Computed values

β-Si₃N₄(0001) (6.0 OH/nm², 6.0 NH/nm²), N atom (in C12H33HfN4; bonded to H, 2 C and Hf) of reacted Hf(NEtMe)4 (turned into C12H33HfN4 (with H from the slab, on O)), coverage 0.67 per nm² | r2SCAN+rVV10 (remark: the surface is metastable, as it has a lower form; other products may be lower) | r(N-H): 1.02 Å | distance from N to its nearest bonded C neighbour: 1.48 Å | largest bond length d(N–C): 1.49 Å | r(N-Hf): 2.40 Å | height h above the top non-H atom of the adsorbate-free slab: 1.8 Å